Task: estimate the evGW0@r²SCAN result for Pb3SeTe2 (P-3m1).
Answer: calculated lowest direct bandgap 1.076 eV